Computed values

## As₂Se₃ (arsenic triselenide) [C2/m, #12], 2D form, layer count 2
SevenNet-l3i5+D3(BJ) (machine-learned potential) results
cleavage energy: 0.44 J/m2

## MoReS4 [Pm], sheet, 1 layer
vdW-DF-cx results
cleavage energy: 0.52 J/m2

## monoclinic InSe [C2/m], sheet, 4 layers
PBE+D3(BJ) results
cleavage energy: 0.53 J/m2

## W2MoS5Se [Cm], sheet, 1 layer
r2SCAN+D3(BJ) results
cleavage energy: 0.45 J/m2

## W₂S₃Se [Pm, #6], 2D form, layer count 2
vdW-DF results
cleavage energy: 0.31 J/m2